Simulation summary

Formula; Space group; Method; Volume [Å³ per atom]
IrRh₃P₈; P1; PBEsol; 15
LaZnAs2; P4/nmm; PBEsol; 21